Simulation summary

| crystal | space group | case | functional | remark | residual (zero-temperature) resistivity [micro-ohm cm] | residual resistivity per unit defect concentration [μΩ cm per % of sites] |
|---|---|---|---|---|---|---|
| CoSi<sub>2</sub> (cobalt disilicide) | #225 | randomly distributed substitutional Rh on Co sites, 2.9 per 100 lattice sites, or 9% of the Co sites, atoms at rest, averaged over directions | PBEsol + Kubo-Greenwood | the extrapolation to zero broadening is over 20% unsure | 8.2 | 2.8 |
| Cu (copper) | #225 | randomly distributed substitutional Nb on Cu sites, 2.9 per 100 lattice sites, atoms at rest, averaged over directions | r2SCAN + Kubo-Greenwood on PBEsol geometries | - | 39.7 | 14 |